Calculated properties

Task: estimate the DFT-r2SCAN result for Mn2Fe7 (P-3m1, #164).
Answer: magnetic moment per atom 2.91 μB per atom

Task: estimate the DFT-r2SCAN result for Sc6Ga2N (Fm-3m).
Answer: magnetic moment per atom 0.12 μB per atom

Task: estimate the DFT-r2SCAN result for Ba2EuReO6 (I4/m).
Answer: magnetic moment per atom 0.80 μB per atom

Task: estimate the DFT-r2SCAN result for Y5MgCo2 (Immm, #71).
Answer: magnetic moment per atom 0.00 μB per atom

Q: What does DFT-r2SCAN give for Ba2ZnPtO6 (Fm-3m, #225)?
A: The magnetic moment per atom is 0.20 μB per atom.

Task: estimate the DFT-r2SCAN result for ZrTi2Mn (Immm).
Answer: magnetic moment per atom 0.00 μB per atom

Task: estimate the DFT-r2SCAN result for V2Rh5Pt (Amm2, #38).
Answer: magnetic moment per atom 0.00 μB per atom

Task: estimate the DFT-r2SCAN result for Y2ScCu (Imm2, #44).
Answer: magnetic moment per atom 0.00 μB per atom

Q: What does r2SCAN+U give for Ca2UMoO6 (R3, #146)?
A: The magnetic moment per atom is 0.40 μB per atom.

Q: What does r2SCAN+U give for Ca3Fe2Re2O12 (P1, #1)?
A: The magnetic moment per atom is 0.00 μB per atom.

Task: estimate the DFT-r2SCAN result for EuHgPb (P63mc, #186).
Answer: magnetic moment per atom 0.00 μB per atom

Task: estimate the DFT-r2SCAN result for MgVNi6 (P4/mmm, #123).
Answer: magnetic moment per atom 0.07 μB per atom

Q: What does DFT-r2SCAN give for Gd3Ta2N6 (I4/mmm, #139)?
A: The magnetic moment per atom is 0.00 μB per atom.

Q: What does r2SCAN+U give for SrZnNpO5 (C2/c, #15)?
A: The magnetic moment per atom is 0.00 μB per atom.

Q: What does DFT-r2SCAN give for TiCrRh6 (P4/mmm, #123)?
A: The magnetic moment per atom is 0.00 μB per atom.

Q: What does DFT-r2SCAN give for NbMnAs2 (Pnma, #62)?
A: The magnetic moment per atom is 0.00 μB per atom.